We ran HSE06 on r2SCAN+rVV10 geometries on a 4-layer stack of H-MoTe2 in AbA BcB CaC AbA stacking (sites lettered from the bottom, anions in capitals, in an applied vertical field D/ε0, positive upward, atoms held fixed, steps are vacuum above minus below, without the applied field's own drop) (remark: not checked against measurements) and found that its electrostatic potential step Δφ at -2 V/nm is -5159.5 mV, its electrostatic potential step Δφ at 0 V/nm is -157.6 mV and its electrostatic potential step Δφ at 2 V/nm is 4843.2 mV. When a 4-layer stack of InSe in AbbA BccB CaaC AbbA stacking (sites lettered from the bottom, anions in capitals, in an applied vertical field D/ε0, positive upward, atoms held fixed, steps are vacuum above minus below, without the applied field's own drop) is calculated with rev-vdW-DF2 (remark: not checked against measurements), the electrostatic potential step Δφ at -2 V/nm is -6033.4 mV, the electrostatic potential step Δφ at -1 V/nm is -3022.4 mV, the electrostatic potential step Δφ at -0.4 V/nm is -1221.2 mV, the electrostatic potential step Δφ at 0 V/nm is -20.2 mV, the electrostatic potential step Δφ at 0.4 V/nm is 1180.8 mV and the electrostatic potential step Δφ at 1 V/nm is 2982.8 mV. When an α-In2Se3-type monolayer of Ga2Se3 in its polar form (the polar form is taken with its fourfold metal below and sixfold above, in an applied vertical field D/ε0, positive upward, atoms held fixed, steps are vacuum above minus below, without the applied field's own drop) is calculated with r2SCAN+rVV10 (remark: not checked against measurements), the electrostatic potential step Δφ at -2 V/nm is -2899.5 mV, the electrostatic potential step Δφ at -1 V/nm is -2092.6 mV, the electrostatic potential step Δφ at -0.4 V/nm is -1608.3 mV, the electrostatic potential step Δφ at 0 V/nm is -1285.3 mV, the electrostatic potential step Δφ at 0.4 V/nm is -962.3 mV and the electrostatic potential step Δφ at 1 V/nm is -477.7 mV. We ran rev-vdW-DF2 on a 4-layer stack of MoSe2 in AbA BcB CaC AbA stacking (sites lettered from the bottom, anions in capitals, in an applied vertical field D/ε0, positive upward, atoms held fixed, steps are vacuum above minus below, without the applied field's own drop) (remark: not checked against measurements) and found that its electrostatic potential step Δφ at -2 V/nm is -4728.2 mV, its electrostatic potential step Δφ at -1 V/nm is -2446.2 mV, its electrostatic potential step Δφ at -0.4 V/nm is -1077.5 mV, its electrostatic potential step Δφ at 0 V/nm is -164.8 mV, its electrostatic potential step Δφ at 0.4 V/nm is 747.9 mV and its electrostatic potential step Δφ at 1 V/nm is 2116.4 mV. When 2L MoSSe (SMoSe–SeMoS, AbA BcB stacking) (stacking listed bottom to top, anions in uppercase, under an out-of-plane electric field D/ε0, positive pointing up, fixed atomic positions, step = top minus bottom vacuum potential, excluding the drop of the applied field itself) is calculated with rev-vdW-DF2 (remark: not checked against measurements), the electrostatic potential step Δφ at -2 V/nm is -2218.1 mV, the electrostatic potential step Δφ at -1 V/nm is -1128.9 mV, the electrostatic potential step Δφ at -0.4 V/nm is -475.8 mV, the electrostatic potential step Δφ at 0 V/nm is -40.1 mV, the electrostatic potential step Δφ at 0.4 V/nm is 395.7 mV and the electrostatic potential step Δφ at 1 V/nm is 1048.7 mV. When 2L WSSe (SeWS–SWSe, AbA BcB stacking) (stacking listed bottom to top, anions in uppercase, under an out-of-plane electric field D/ε0, positive pointing up, fixed atomic positions, step = top minus bottom vacuum potential, excluding the drop of the applied field itself) is calculated with r2SCAN+rVV10 (remark: not checked against measurements), the electrostatic potential step Δφ at -2 V/nm is -2192.7 mV, the electrostatic potential step Δφ at -1 V/nm is -1128.0 mV, the electrostatic potential step Δφ at -0.4 V/nm is -489.3 mV, the electrostatic potential step Δφ at 0 V/nm is -63.4 mV, the electrostatic potential step Δφ at 0.4 V/nm is 362.5 mV and the electrostatic potential step Δφ at 1 V/nm is 1001.2 mV. When the polar AbA BcB configuration of parallel bilayer WSe2 (stacking listed bottom to top, anions in uppercase, under an out-of-plane electric field D/ε0, positive pointing up, fixed atomic positions, step = top minus bottom vacuum potential, excluding the drop of the applied field itself) is calculated with r2SCAN+rVV10 (remark: not checked against measurements), the electrostatic potential step Δφ at -2 V/nm is -2262.3 mV, the electrostatic potential step Δφ at -1 V/nm is -1155.0 mV, the electrostatic potential step Δφ at -0.4 V/nm is -490.8 mV, the electrostatic potential step Δφ at 0 V/nm is -47.8 mV, the electrostatic potential step Δφ at 0.4 V/nm is 394.9 mV and the electrostatic potential step Δφ at 1 V/nm is 1059.3 mV. We ran LDA on a 4-layer stack of BN in Ab Bc Ab Bc stacking (stacking listed bottom to top, anions in uppercase, under an out-of-plane electric field D/ε0, positive pointing up, fixed atomic positions, step = top minus bottom vacuum potential, excluding the drop of the applied field itself) (remark: not checked against measurements) and found that its electrostatic potential step Δφ at -2 V/nm is -1515.0 mV, its electrostatic potential step Δφ at -1 V/nm is -681.9 mV, its electrostatic potential step Δφ at -0.4 V/nm is -181.7 mV, its electrostatic potential step Δφ at 0 V/nm is 151.6 mV, its electrostatic potential step Δφ at 0.4 V/nm is 484.9 mV and its electrostatic potential step Δφ at 1 V/nm is 985.1 mV. When an AbBcA BaCcB-stacked α-In2Se3 bilayer with the fourfold-coordinated sides facing outward (stacking listed bottom to top, anions in uppercase, under an out-of-plane electric field D/ε0, positive pointing up, fixed atomic positions, step = top minus bottom vacuum potential, excluding the drop of the applied field itself) is calculated with rev-vdW-DF2 (remark: not checked against measurements), the electrostatic potential step Δφ at -2 V/nm is -3463.6 mV, the electrostatic potential step Δφ at -1 V/nm is -1715.3 mV, the electrostatic potential step Δφ at -0.4 V/nm is -666.8 mV, the electrostatic potential step Δφ at 0 V/nm is 32.1 mV, the electrostatic potential step Δφ at 0.4 V/nm is 731.0 mV and the electrostatic potential step Δφ at 1 V/nm is 1779.4 mV. When rhombohedrally stacked bilayer WSi2N4 (AbBcBbA–BcCaCcB) (stacking listed bottom to top, anions in uppercase, under an out-of-plane electric field D/ε0, positive pointing up, fixed atomic positions, step = top minus bottom vacuum potential, excluding the drop of the applied field itself) is calculated with rev-vdW-DF2 (remark: not checked against measurements), the electrostatic potential step Δφ at -2 V/nm is -2980.9 mV, the electrostatic potential step Δφ at -1 V/nm is -1420.9 mV, the electrostatic potential step Δφ at -0.4 V/nm is -484.8 mV, the electrostatic potential step Δφ at 0 V/nm is 139.2 mV, the electrostatic potential step Δφ at 0.4 V/nm is 763.2 mV and the electrostatic potential step Δφ at 1 V/nm is 1699.4 mV. We ran r2SCAN+rVV10 on a 3-layer stack of MoS2 in AbA CaC AbA stacking (sites lettered from the bottom, anions in capitals, in an applied vertical field D/ε0, positive upward, atoms held fixed, steps are vacuum above minus below, without the applied field's own drop) (remark: not checked against measurements) and found that its electrostatic potential step Δφ at -2 V/nm is -3079.4 mV, its electrostatic potential step Δφ at -1 V/nm is -1539.6 mV, its electrostatic potential step Δφ at -0.4 V/nm is -615.9 mV, its electrostatic potential step Δφ at 0 V/nm is 0.0 mV, its electrostatic potential step Δφ at 0.4 V/nm is 615.8 mV and its electrostatic potential step Δφ at 1 V/nm is 1539.6 mV. We ran LDA on a 4-layer-thick WS2 sheet with an AbA-BcB-CaC-AbA stacking arrangement (stacking listed bottom to top, anions in uppercase, under an out-of-plane electric field D/ε0, positive pointing up, fixed atomic positions, step = top minus bottom vacuum potential, excluding the drop of the applied field itself) (remark: not checked against measurements) and found that its electrostatic potential step Δφ at -2 V/nm is -4379.2 mV, its electrostatic potential step Δφ at -1 V/nm is -2310.7 mV, its electrostatic potential step Δφ at -0.4 V/nm is -1067.2 mV, its electrostatic potential step Δφ at 0 V/nm is -238.3 mV, its electrostatic potential step Δφ at 0.4 V/nm is 590.6 mV and its electrostatic potential step Δφ at 1 V/nm is 1833.9 mV. When an α-In2Se3-type In2S3 bilayer with AcBbA BcCaB stacking and the fourfold-coordinated cations of both layers next to the interface (stacking listed bottom to top, anions in uppercase, under an out-of-plane electric field D/ε0, positive pointing up, fixed atomic positions, step = top minus bottom vacuum potential, excluding the drop of the applied field itself) is calculated with LDA (remark: not checked against measurements), the electrostatic potential step Δφ at -2 V/nm is -3121.5 mV, the electrostatic potential step Δφ at -1 V/nm is -1555.8 mV, the electrostatic potential step Δφ at -0.4 V/nm is -616.7 mV, the electrostatic potential step Δφ at 0 V/nm is 9.2 mV, the electrostatic potential step Δφ at 0.4 V/nm is 635.2 mV and the electrostatic potential step Δφ at 1 V/nm is 1574.3 mV. We ran LDA on an antiparallel bilayer of WS2 on MoS2 in AbA BaB stacking (sites lettered from the bottom, anions in capitals, strained to a common lattice, in an applied vertical field D/ε0, positive upward, atoms held fixed, steps are vacuum above minus below, without the applied field's own drop) (remark: not checked against measurements) and found that its electrostatic potential step Δφ at -2 V/nm is -2028.0 mV, its electrostatic potential step Δφ at -1 V/nm is -993.7 mV, its electrostatic potential step Δφ at -0.4 V/nm is -373.2 mV, its electrostatic potential step Δφ at 0 V/nm is 40.5 mV, its electrostatic potential step Δφ at 0.4 V/nm is 454.1 mV and its electrostatic potential step Δφ at 1 V/nm is 1074.9 mV.